r2SCAN+rVV10 gives the removal of one surface atom as Rh(g) on initially bare Rh(100), after adsorbing 13.9 F per nm² (1.15 nm² cell) (remark: not checked against measurements; an upper bound) a removal energy at the easiest site found, with any ligands taken from the surface of 6.31 eV. RPBE//r2SCAN+rVV10 gives the removal of one surface atom as Si(g) on H-terminated Si₀.₅Ge₀.₅(100)-(2×1) (one H per dimer atom) after adsorption of 19.6 O atoms/nm² (1.23 nm² cell) (remark: not checked against measurements; a rebuilt layer, which a real surface needn't reach; an upper bound; one random arrangement of the alloy) a removal energy at the easiest site found, with any ligands taken from the surface of 7.18 eV.